Calculated properties

indium gallium zinc oxide (ZnInGaO$_4$) in R3m, #160, Mn$_{Zn}$ center, ordered structure, charge state +3, 2 unpaired electrons by DFT (PBEsol) (remark: its small supercell probably lowers the symmetry) → distance from Mn to O (the 5th nearest O) 2.21 Å, stretching force constant between Mn and O (the 5th nearest O) -1.8 eV/Å²
wurtzite AlN in P63mc, Be on Al's site next to Hf on Al's site, charge -1, spin 1/2, about C1 symmetry, nucleus: Al with 4 N at 1.87 to 1.90 Å, 5.41 Å from the atom with the most spin by r2SCAN on HSE06 geometries → quadrupole coupling eQVzz/h of ²⁷Al 2.09 MHz, net spin on the atom (in its Voronoi cell) 0.007 electrons
vacuum-separated Hf$_{0.5}$Zr$_{0.5}$O$_2$ ($\bar{1}$11) slab containing 6 cation layers and constructed from the monoclinic structure (space group P21/c), Hf and Zr in alternate planes, bare, doped with 1 Y for Hf and 1 interstitial H per 44 Å² cell, dopants in the middle layers by r2SCAN+rVV10 (remark: not checked against measurements) → solution energy (taking up bixbyite Y2O3 and H2O and giving off monoclinic HfO2) 0.012 eV per Y, magnitude of the change on doping in the vacuum-level step 0.17 eV
Si(100)-(2×1), with one Cl on each dimer atom, C atom (in CH3; bonded to 3 H, and to Si of the surface) of reacted Hf(MeCp)2Me(OMe) (split into C13H17ClHfO (with Cl from the slab, with no bond to the surface) and CH3 (on Si)), coverage 0.42 per nm² by r2SCAN+rVV10 (remark: other products may be lower) → bond length C-H 1.09 Å, bond length C-Si (to the surface) 1.87 Å, height above the adsorbate-free surface's top heavy atom -0.1 Å
Al-N hydrolysis step in acidic wet etching of AlN (modeled by the Al(OH)$_2$(H$_2$O)-NHAl(OH)$_2$(H$_2$O) cluster) with aqueous H$_3$O⁺, 1 M etchant, +3 explicit H2O, hydrolytic cleavage by ωB97M-V/SMD//B3LYP-D4 (remark: this method missed its lab check; includes the metal's uptake of water; the metal may hold too few waters; forms with a further bridge, which can be much lower, were left out) → Gibbs energy of the product complex relative to the separated reactants (25 °C) -91.3 kJ/mol
Nb self-diffusion along the Σ5 (310)[001] symmetric tilt grain boundary in bcc Nb by DFT (r2SCAN) (remark: this method missed its lab check; may depend on the cell's width) → activation energy including any defect formation (along [1-30]) 1.36 eV, activation energy in the easiest direction minus the bulk's -3.07 eV
C-type yttrium oxide, Ge$_{Y}$ center, Y site type: 6 × O at mean 2.28 Å, spin polarization 0 μB at q = -1 and 1 μB at q = -2, metastable minimum used for q = -1 by DFT (r2SCAN) → mass-weighted displacement ΔQ between the charge states (-1/-2) 6.08 amu^½ Å, largest displacement of an atom between the charge states (-1/-2) 0.65 Å
titanium monosilicide (TiSi) in Pnma, #62, I$_{i}$ center, competing low-energy geometry, I_Si plus the kicked-out Si in an off-lattice position, I coordination: 7 Ti + 3 Si, d(I–nearest ideal Si site) = 0.24 Å by RPBE on rescaled r2SCAN geometries (remark: not checked against measurements; the lowest interstitial has a host atom off its site, which may take a high barrier to reach; the small cell strains the interstitial, raising its energy) → relative energy (above r2SCAN's most stable site, which has I next to 7 Ti and 4 Si, host Si displaced off the lattice sites; without zero-point energy) 0.13 eV
reaction Zr(N(CH3)2)3(Cp)* → Zr(cyclo[CCHCHCHCH])(N(CH3)2)3* + H* on Si-terminated ZrSi2(021) (axes c < a < b) by harmonic transition-state theory on rev-vdW-DF2 (remark: this method missed its lab check on barriers) → log10 of the forward rate constant in s⁻¹ (200 °C) 6.6, log10 of the forward rate constant in s⁻¹ (300 °C) 7.4, log10 of the forward rate constant in s⁻¹ (400 °C) 7.9, log10 of the backward rate constant in s⁻¹ (300 °C, per site at unit coverages) -1.1, log10 of the reaction probability per collision from the gas (300 °C) -2.1
interstitial Cl in the subsurface of Si-terminated NbSi$_2$(10$\bar{1}$2), Cl in its lowest-energy position at 2.15–4.3 Å depth, 1.0 atoms nm⁻² by RPBE on rescaled rev-vdW-DF2 geometries (remark: the same calculation in rev-vdW-DF2 missed its lab check on pure metals; metastable, as a structure with a displaced host atom lies over 1 eV lower) → absorption energy (Cl taken from gaseous HCl minus ½ H2, negative if exothermic) 6.60 eV
hexagonal gallium nitride, Zn$_{Ga}$–Mn$_{Ga}$ complex, charge +1, spin 1, about Cs symmetry, nucleus: Mn with 4 N at 1.75 to 1.83 Å, part of the defect and with the most spin by r2SCAN on HSE06 geometries (remark: not checked against measurements) → quadrupole coupling eQVzz/h of ⁵⁵Mn 8.56 MHz
vitreous Sc$_2$O$_3$, one Ne atom, at the minimum-energy site of one simulation cell, centre 2.06 Å from the closest atom of the guest-free glass, closest contact Ne···O = 2.33 Å by PBE0-D3(BJ) on r2SCAN+rVV10 geometries (remark: not checked against measurements; a learned potential made the glass) → solution energy (from the free gas, negative if bound) 1.19 eV
(101) surface of α-cristobalite SiO$_2$ with a single-silanol density of 4.9 nm⁻², surface O atom (bonded to Si, and to Hf of the adsorbate; 0.3 Å below the adsorbate-free surface's top heavy atom) beside the adsorbed product of the step O-Hf(NEtMe)3* + AcOH → O-Hf(NEtMe)2(OAc)* + HNEtMe (earlier: Hf(NEtMe)4 binds at O-H and loses NEtMe as HNEtMe), adsorption density 0.61 nm⁻² by PBEsol ΔSCF on r2SCAN+rVV10 geometries (remark: its lab check passed, but had no case like this; the product may have lower forms) → core-level O 1s binding energy (from the vacuum level of the adsorbate-free surface, calibrated to one measured line) 536.33 eV, core-level O 1s binding-energy shift (relative to the substrate's own line) -1.61 eV
regular Si–N bond in the interfacial region of Si$_4$O$_5$N$_2$ on Si(001), 0.9 Å into the Si from interface 1, total charge 0, reaction: Si-N + H2 → Si-H + H-N by r2SCAN + transition-state theory with a kT/h prefactor (remark: one path at one site in one model; not checked against measurements) → log10 of the zero-point-corrected forward rate per second (at 125 °C) -4.6, log10 of the zero-point-corrected forward rate per second (at 400 °C) 2.8, log10 of the zero-point-corrected reverse rate per second (at 125 °C) -13.1, log10 of the zero-point-corrected reverse rate per second (at 400 °C) -2.2
Ni-site Ge in amorphous Ni$_{60}$Nb$_{40}$, arithmetic mean over sites by RPBE on r2SCAN geometries (remark: not checked against measurements; a learned potential made the glass; only 2 sites gave a value) → substitution energy (against bulk Ge and bulk Ni) -0.23 eV
corundum (alumina), Cu$_{i}$–Mg$_{Al}$ complex, charge +1, spin 1/2, about C1 symmetry, nucleus: O with 4 Al at 1.93 to 2.07 Å and 1 Cu at 1.95 Å, 1.95 Å from the atom with the most spin by hybrid DFT (HSE06) → net p spin on the atom (in its PAW sphere) 0.065 electrons
gaseous Y(OH)(OiPr), name: hydroxo(isopropoxo)yttrium by ωB97M-V//ωB97X-D3(BJ) (remark: not checked against measurements) → adiabatic ionization energy 5.42 eV
H loss from SiH$_3$N(CH$_3$)$_2$* to give SiH$_2$N(CH$_3$)$_2$* and H* on the Si-terminated (110) facet of Mo$_3$Si already carrying 8.9 Si adatoms per nm², supercell area of 1.35 nm² by harmonic transition-state theory on RPBE//rev-vdW-DF2 (remark: may be too fast, as any rise to the separated fragments isn't counted; the reactant is unbound in this method, so this means little) → log10 of the forward rate constant in s⁻¹ (200 °C) 9.4, log10 of the forward rate constant in s⁻¹ (300 °C) 9.8, log10 of the forward rate constant in s⁻¹ (400 °C) 10.2
P63mc phase of ZnO incorporating 2.6×10²¹ Bi atoms per cm³ in place of 6.25% of its Zn atoms, periodic neutral impurities, r2SCAN lattice of the undoped host, spin-orbit coupling neglected by LAK on r2SCAN geometries (remark: the same calculation in HSE06 missed its lab check) → optical effective mass along c (undoped host with as many electrons in rigid bands) 0.567 m_e, optical effective mass perpendicular to c (undoped host with as many electrons in rigid bands) 0.586 m_e
TiO$_2$-terminated tetragonal SrTiO$_3$(001), initially clean, with 9.9 HF nm⁻² adsorbed, 1.21 nm² supercell by r2SCAN+rVV10 (remark: a rebuilt layer, which a real surface needn't reach) → mean Bader charge before the modification (surface Ti bonded to 2 F of the added atoms) 2.29 e, mean Bader charge after the modification (surface Ti bonded to 2 F of the added atoms) 2.38 e, mean length of the intact back bonds to O before the modification (surface Ti bonded to 2 F of the added atoms) 1.910 Å, mean length of the intact back bonds to O after the modification (surface Ti bonded to 2 F of the added atoms) 1.918 Å
β-Si$_3$N$_4$(0001) (NH$_2$: 6.0 nm⁻², NH: 6.0 nm⁻²), band of the scissor of NH2 bonded to Ru and Si (one mode per cell) at the reacting site after the step Ru(dmbd)(CO)3 → Ru(dmbd)(CO)2* + CO (dmbd = 2,3-dimethylbutadiene), 1.5 nm² surface cell by DFT (PBEsol) (remark: not checked against measurements; the product may have lower forms) → infrared intensity (per cell, field normal to the surface) 1.4 km/mol
amorphous gallium zinc oxide with an atomic Ga:Zn ratio of 5:1, O atom (bonded to 2 Ga and 1 Zn; 2.58 Å from the defect) at an O vacancy with one H 2.8 Å away (charge -1; as H on metal; the missing O was bonded to 3 Ga; the metals nearest to the vacant site are Ga at 1.5 Å, Ga at 1.6 Å, Ga at 2.3 Å, Ga at 2.9 Å and Ga at 3.1 Å) by LAK on r2SCAN geometries (remark: such values missed their lab check; a learned potential made the glass; metals trap two of the electrons) → quadrupole coupling C_Q of ¹⁷O 4.69 MHz
BN in F-43m, interstitial Al, charge +1, no free-carrier scattering, 1e20 defects/cm³ by HSE06 (partly with r2SCAN force constants) + T-matrix and Boltzmann transport (remark: the same calculation in r2SCAN missed its lab check on dopants that give free carriers; the defect's scattering is probably a little low; from a small supercell, whose images affect the defect strongly) → lattice thermal conductivity at 300 K (free paths limited by boundaries to 20 nm) 48.1 W/(m K), lattice thermal conductivity at 300 K (free paths limited by boundaries to 100 nm) 95.8 W/(m K), lattice thermal conductivity at 300 K (free paths limited by boundaries to 1000 nm) 141 W/(m K)
nitrogen adatom on gold (111) by r2SCAN+rVV10 (remark: not checked against measurements) → adsorption energy from the free atom (negative if bound) -2.241 eV
amorphous indium zinc oxide with an atomic In:Zn ratio of 1:3, O atom (neighbours Zn at 1.90 Å (which has 4 O), Zn at 1.95 Å (4 O), Zn at 2.01 Å (4 O), In at 2.16 Å (5 O)), defect-free, melt-quenched sample 7, broadened by 1 eV, energy scale aligned to the experimental peak of ZnO by r2SCAN with half a core hole (remark: such values missed their lab check; a learned potential made the glass) → onset of the O K-edge absorption (where the cross-section reaches 0.25 Mb) 531.99 eV, centroid of the O K-edge absorption (over 528 to 548 eV) 538.82 eV, peak energy of the O K-edge absorption (1st of 2 peaks) 537.3 eV, peak energy of the O K-edge absorption (2nd of 2 peaks) 543.5 eV
step with initial state cyclo[C(O)CCCHCHCH]* and final state CCCHCHCHCO* on Ir (100) by non-spin-polarized r2SCAN+rVV10//rev-vdW-DF2 in VASP (remark: the same calculation in rev-vdW-DF2 missed its lab check; these minima needn't be the lowest) → forward barrier from the local minimum just before the transition state 0.780 eV, reverse barrier from the local minimum just after the transition state 0.374 eV
amorphous indium gallium zinc oxide with an atomic ratio of In:Ga:Zn = 3:2:1, O atom (bonded to 3 In and 1 Ga; 3.45 Å from the defect) at interstitial H (charge +1; as a hydroxyl; nearest metals Ga at 2.4 Å, In at 2.6 Å, Ga at 2.7 Å, Ga at 2.7 Å and In at 3.2 Å) by DFT (r2SCAN) (remark: not checked against measurements; a learned potential made the glass; without the cell's charged background, about 0.2 eV higher per unit of positive charge; with the core hole its sign may differ) → initial-state O 1s binding-energy shift (relative to its element's mean in the defect-free film) -0.29 eV, initial-state O 1s binding-energy shift (relative to the same atom without the defect) 0.34 eV
gallium arsenide (GaAs) in F$\bar{4}$3m, #216, Ga-site Fe at a perfect 60° dislocation with Ga core, Burgers vector 1/2⟨110⟩, line along ⟨110⟩, glide plane (111), core structure: glide set, with a 5/7 ring and a single period, one defect per 16.0 Å of line by DFT (r2SCAN) (remark: this method missed its lab check in Si; includes the potential of a charged line, which depends on the cell) → binding energy to the dislocation (positive if they attract, Fermi level 0.16 eV above the valence band) 0.23 eV, binding energy to the dislocation (positive if they attract, Fermi level 0.72 eV above the valence band) 0.45 eV
metathesis reaction Rh(CH$_2$CHCH$_2$)$_3$ + Zn(C$_2$H$_5$)$_2$ → Rh(CH$_2$CHCH$_2$)$_2$(C$_2$H$_5$) + Zn(CH$_2$CHCH$_2$)(C$_2$H$_5$) in the gas phase by PBE0-D3(BJ)//ωB97X-D3(BJ) (remark: not checked against measurements) → reaction enthalpy at 298 K 52.9 kJ/mol
reaction H$_2$O + SiF$_2$(OH)(GeH$_3$) → SiF$_2$(OH)$_2$ + GeH$_4$ in aqueous solution, undissociated species, c = 1 mol/L, pure H2O as implicit solvent only by DLPNO-CCSD(T)/CBS//B3LYP-D4 plus ωB97M-V/SMD solvation (remark: checked against only a few measurements) → Gibbs energy of reaction at 25 °C -108.0 kJ/mol
acid dissociation [Fe(CH$_3$N$_5$)$_2$(OH)$_2$(H$_2$O)$_2$]⁺ ⇌ [Fe(CH$_2$N$_5$)(CH$_3$N$_5$)(OH)$_2$(H$_2$O)$_2$] + H⁺ in water, ligand, in any protonation state: 5-aminotetrazolate by r2SCAN-D4/SMD//B3LYP-D4 with 12 explicit outer waters (remark: the same calculation in ωB97M-V/SMD missed its lab check; the method's mean absolute error on like measurements is 2.6 log units) → pKa at 25 °C 3.3
amorphous indium gallium oxide with an atomic In:Ga ratio of 1:5, O atom (bonded to 3 Ga; 2.90 Å from the defect) at an O vacancy (charge 0; the missing O was bonded to 4 Ga; nearest metals Ga at 1.5 Å, Ga at 2.0 Å, Ga at 2.3 Å, Ga at 2.4 Å and Ga at 3.3 Å) by HSE06 on r2SCAN geometries (remark: such values missed their lab check; a learned potential made the glass) → quadrupole coupling C_Q of ¹⁷O 5.44 MHz